* Ca3Zn3BiAs2H3 in No. 146: r2SCAN volume per atom 18 Å³ per atom
* HfPdZn2 in No. 216: HSE12 volume per atom 16 Å³ per atom